Within DFT (r2SCAN), Ni21InB20 in Pm-3m is found to have an incompressibility of 229 GPa.
In2TeS2 in I41md was studied in r2SCAN+rVV10 shifted to the HSE06 gap, where its refractive index for 589 nm light polarised normal to the c axis equals 2.60 and its nc(589 nm) equals 2.66.
Within DFT (r2SCAN), MoGa5 in R-3c is found to have a colour parameter L* of 78, an a* value of 0.00, a b* coordinate in CIELAB colour space of -2 and a C* of 2.
Sc2InGa in P4/mmm was studied in DFT (r2SCAN), where its maximum integrated spin magnetization within an atomic sphere equals 0.29 μ_B.
Within r2SCAN shifted to the HSE06 gap, Rb3AuSn4 in Pmmn is found to have a calculated optical absorption onset relative to Eg of 0.27 eV, a photon energy at which the direct absorption coefficient reaches 10 μm⁻¹ of 1.35 eV, a coefficient of direct absorption for 589 nm light of 27 per μm and a maximum theoretical PV efficiency for a 0.5-micrometer-thick absorber (direct absorption only) of 23.6 %.
CsCeIn2Cl6 in R3 was studied in r2SCAN+U, where its electron occupation of the 5p subshell per cesium atom equals 6.0, its centre of gravity of the occupied Cs 5p states with respect to the top of the valence band equals -7.89 eV, its electron occupation of the 5d subshell per cerium atom equals 1.5, its electron occupation of the 4f subshell per cerium atom equals 1.2, its centre of gravity of the occupied Ce 4f states with respect to the top of the valence band equals -0.20 eV and its electron occupation of the 5s subshell per indium atom equals 1.9.
NiRuGaAl in Pmmm was studied in DFT (r2SCAN), where its calculated bandgap energy equals 0.00 eV.
SrHF in P4/nmm was studied in DFT (r2SCAN), where its Sr–F nearest-neighbor distance equals 2.51 Å and its Sr–H nearest-neighbor distance equals 2.54 Å.